DFT results

Q: What does r2SCAN+rVV10//rev-vdW-DF2 give for the reaction SiH3CH3* → SiH2CH3* + H* on Si-terminated PtSi(011) (axes b < a < c) precovered with 3.8 CH3 per nm² (cell cross-section 1.58 nm^2) (remark: the same calculation in rev-vdW-DF2 missed its lab check on clean surfaces' barriers)?
A: The E_TS − E_IS, with the adsorbed reactant as initial state is 0.40 eV, the reverse barrier height, E_b,rev, from products at infinite separation on the surface is 1.97 eV and the E_TS relative to the gas-phase reactant is 0.06 eV.

Q: What does RPBE//rev-vdW-DF2 give for ring opening of adsorbed cyclo[C(O)CHCHCHCHCH] to CHCHCHCHCHCO* on Rh(100)?
A: The E_TS − E_IS, with the adsorbed reactant as initial state is 0.79 eV.

Task: estimate the RPBE//rev-vdW-DF2 result for the reaction SiCl2CH3* → CH3* + SiCl2* on Mo/Si-terminated tetragonal MoSi2(110).
Answer: E_TS − E_IS, with the adsorbed reactant as initial state 1.28 eV

Task: estimate the optB88-vdW//rev-vdW-DF2 result for the decomposition of SiHCH2CHCH2* into SiCH2CHCH2* and H* over Ni/Si-terminated NiSi(010) (lattice constants ordered b < a < c) (remark: the same calculation in rev-vdW-DF2 missed its lab check).
Answer: E_TS − E_IS, with the adsorbed reactant as initial state 0.66 eV

Q: What does RPBE//rev-vdW-DF2 give for Al(CH3)2Cl* → Al(CH3)Cl* + CH3* on Al-terminated θ-CuAl2(001) with 6.8 preadsorbed I atoms per nm² (cell cross-section 1.46 nm^2) (remark: the saddle has no imaginary mode on a rigid slab; the surface itself rearranges; the layer rearranges into a higher form than its reference, and a lower one may exist)?
A: The E_TS − E_IS, with the adsorbed reactant as initial state is 2.30 eV and the E_TS relative to the gas-phase reactant is 2.38 eV.

Task: estimate the optB88-vdW//rev-vdW-DF2 result for the reaction Co(PF3)* → Co* + PF3* on Co/Si-terminated CoSi2(110) (remark: the same calculation in rev-vdW-DF2 missed its lab check).
Answer: E_TS − E_IS, with the adsorbed reactant as initial state 0.83 eV

Q: What does RPBE//rev-vdW-DF2 give for the reaction AlH2(N(CH3)3)* → AlH2* + N(CH3)3* on Al/Cu-terminated η2-CuAl(001) (axes b < c < a)?
A: The E_TS − E_IS, with the adsorbed reactant as initial state is 0.70 eV.

Task: estimate the r2SCAN+rVV10//rev-vdW-DF2 result for the bond-breaking step that turns adsorbed RuO2 into adsorbed RuO plus oxygen adatom on Al/Ru-terminated RuAl(110) (remark: the same calculation in rev-vdW-DF2 missed its lab check; the slab's lower magnetic state isn't used).
Answer: E_TS − E_IS, with the adsorbed reactant as initial state 0.42 eV and E_TS relative to the gas-phase reactant -5.33 eV